{"formula": "Ca3Zn3BiAs2H3", "sg": "R3, rhombohedral", "xc": "DFT-r2SCAN", "volume [Å³ per atom]": 18.2}